1. Fe3InCd2 in P4/mmm: DFT (LDA) DOS within ~0.2 eV of E_F 0.911 states/eV per atom, spin polarization around the Fermi energy -56.25 %, Voigt–Reuss–Hill shear modulus 51.72 GPa, polycrystalline Young's modulus (Hill) 137.5 GPa, C11 243.8 GPa, C12 62.68 GPa
2. SrPd₅ in F4̄3m, cubic: mBEEF DOS within ~0.2 eV of E_F 0.690 states/eV per atom
3. IrHgO₄ in P2/m, monoclinic: DFT-PBEsol DOS within ~0.2 eV of E_F 0.700 states/eV per atom
4. VFeIrNi in Pmmm, orthorhombic, +1% equibiaxial strain in (001): DFT-PBEsol (remark: doubtful) DOS within ~0.2 eV of E_F 0.589 states/eV per atom, mean Fermi velocity ⟨v_F⟩ 3.224 10⁵ m/s, spin polarization around the Fermi energy -49.01 %, maximum site-projected spin moment 2.138 μB, strain-induced change in total energy 2.475 meV per atom, avg. in-plane stress (+ = tension) 3.446 GPa
5. NbGaF₃ in Pm3̄m, cubic: DFT (LDA) DOS within ~0.2 eV of E_F 1.096 states/eV per atom
6. AgZn₅ in P6̄2m, hexagonal: SOGGA DOS within ~0.2 eV of E_F 0.150 states/eV per atom, Voigt–Reuss–Hill shear modulus 56.76 GPa, polycrystalline Young's modulus (Hill) 145.3 GPa, C11 177.1 GPa, C13 81.99 GPa, C33 183.9 GPa
7. δ-Al3Ni2 in P-3m1: rMS-RPBEl DOS within ~0.2 eV of E_F 0.261 states/eV per atom
8. tantalum disulfide in R3̄m, rhombohedral, pressurized to 6 GPa: HSE06+D3(BJ) DOS within ~0.2 eV of E_F 0.360 states/eV per atom, mean Fermi velocity ⟨v_F⟩ 7.077 10⁵ m/s
9. Ti3Rh2Cu2Al in Pmm2, +1.6% biaxial strain in the (001) plane: DFT (LDA) DOS within ~0.2 eV of E_F 0.932 states/eV per atom
10. WCu in Pmma, on the lattice of WIr: WC DOS within ~0.2 eV of E_F 0.664 states/eV per atom, mean Fermi velocity ⟨v_F⟩ 4.371 10⁵ m/s
11. Co2PdNi3 in P2/m: DFT-PBEsol DOS within ~0.2 eV of E_F 1.145 states/eV per atom, spin polarization around the Fermi energy -71.81 %, maximum site-projected spin moment 1.766 μB
12. Zn2Pd6B in Fm-3m, on the lattice of Mg2Pd6B: mBEEF DOS within ~0.2 eV of E_F 0.443 states/eV per atom
13. HfFe₄Al in F4̄3m, cubic, uudd state: vdW-DF2 DOS within ~0.2 eV of E_F 1.603 states/eV per atom, maximum site-projected spin moment 0.701 μB, relative energy ΔE (FM start = 0) 113.2 meV per Fe atom
14. B2 PtTi, pressurized to 16 GPa: MS2 DOS within ~0.2 eV of E_F 1.189 states/eV per atom, mean Fermi velocity ⟨v_F⟩ 4.428 10⁵ m/s
15. YSc₂S₃ in P3̄m1, trigonal: mTASK DOS within ~0.2 eV of E_F 0.448 states/eV per atom
16. ordered Sn₀.₅Ge₀.₅ in C2/m, monoclinic, -1.6% equibiaxial strain in (001): DFT-r2SCAN DOS within ~0.2 eV of E_F 0.015 states/eV per atom, strain-induced change in total energy 5.468 meV per atom, avg. in-plane stress (+ = tension) -1.819 GPa
17. YNiCuZn in R3m, +2% uniaxial strain along [11-20], other dimensions held: DFT-r2SCAN DOS within ~0.2 eV of E_F 0.545 states/eV per atom, mean Fermi velocity ⟨v_F⟩ 5.378 10⁵ m/s, strain-induced change in total energy 3.370 meV per atom, uniaxial stress (tension positive) 3.200 GPa
18. Ga₂SeTe₂ in R3̄m, rhombohedral, with the lattice vectors of Sb₂SeTe₂: DFT (LDA) DOS within ~0.2 eV of E_F 0.549 states/eV per atom, C11 10.19 GPa, C12 48.33 GPa, C13 -5.05 GPa, C33 -17.41 GPa, C44 0.39 GPa
19. Ti₂Co₃Ni₂Al₃ in P4mm, tetragonal, pressurized to 6 GPa: DFT-r2SCAN (remark: doubtful: the cells may be in different spin or electronic states, so their differences needn't come from the stated change) DOS within ~0.2 eV of E_F 0.601 states/eV per atom, spin polarization around the Fermi energy 10.92 %, maximum site-projected spin moment 1.140 μB
20. PtNi₄Al₅ in P4/m, tetragonal: rMS-RPBEl DOS within ~0.2 eV of E_F 0.395 states/eV per atom
21. ordered In₀.₅Al₀.₅As₀.₅Sb₀.₅ in P2₁/m, monoclinic: DFT (LDA) DOS within ~0.2 eV of E_F 0.369 states/eV per atom
22. lutetium monotelluride in P6̄m2, hexagonal: DFT (LDA) DOS within ~0.2 eV of E_F 0.983 states/eV per atom, mean Fermi velocity ⟨v_F⟩ 3.786 10⁵ m/s
23. Fe₇Ge in Fm3̄m, cubic, with the lattice vectors of Ni₇Ge: DFT-HSE06 DOS within ~0.2 eV of E_F 0.378 states/eV per atom, spin polarization around the Fermi energy -48.46 %, maximum site-projected spin moment 3.027 μB
24. TaSe2 in Fmm2, -2% biaxial strain in the (010) plane: r²SCAN-L DOS within ~0.2 eV of E_F 0.799 states/eV per atom, mean Fermi velocity ⟨v_F⟩ 2.603 10⁵ m/s
25. Nb₅Ga₂C₃ in R3̄m, rhombohedral: DFT-PBEsol DOS within ~0.2 eV of E_F 0.330 states/eV per atom
26. Pd₄Ag₂AlZn in P4/mmm, tetragonal: DFT-r2SCAN DOS within ~0.2 eV of E_F 0.250 states/eV per atom, Voigt–Reuss–Hill shear modulus 53.14 GPa, polycrystalline Young's modulus (Hill) 142.2 GPa, C11 209.6 GPa, C12 103.6 GPa, C13 128.3 GPa
27. ScCu₃O₆ in Cmmm, orthorhombic: v2-sregTM DOS within ~0.2 eV of E_F 0.663 states/eV per atom
28. Hf₆WSi in Pm3̄, cubic: MS-PBEl DOS within ~0.2 eV of E_F 1.542 states/eV per atom
29. Pt₂CuAl₄ in R3̄m, rhombohedral: DFT-HSE06 DOS within ~0.2 eV of E_F 0.254 states/eV per atom
30. palladosilicide (palladium silicide), -1% equibiaxial strain in (101̄0): DFT-r2SCAN DOS within ~0.2 eV of E_F 0.197 states/eV per atom, strain-induced change in total energy 1.409 meV per atom, avg. in-plane stress (+ = tension) -1.739 GPa
31. indium antimonide in P6₃/mmc, hexagonal, with the lattice vectors of InAs: SCAN+rVV10 DOS within ~0.2 eV of E_F 0.339 states/eV per atom, mean Fermi velocity ⟨v_F⟩ 10.29 10⁵ m/s
32. VCu₇Ge₂ in I4/mmm, tetragonal: DFT-PBEsol DOS within ~0.2 eV of E_F 0.595 states/eV per atom, spin polarization around the Fermi energy 22.84 %, maximum site-projected spin moment 1.958 μB